At the HSE06 level, Sr_Si in beta-Si3N4 (remark: this charge state isn't settled) shows a distance from the Sr atom to its nearest neighbour, N (charge -2) of 2.34 Å and a displacement of the Sr atom from the lattice site (charge -2) of 2.24 Å.